Compound & Symmetry & System & Functional & ΔE vs. C2/c order [meV atom⁻¹] \\
\hline
monoclinic Pb$_{3}$Se$_{2}$Te & C2/m & chemically ordered, Immm & DFT (PBEsol) & 1.699 \\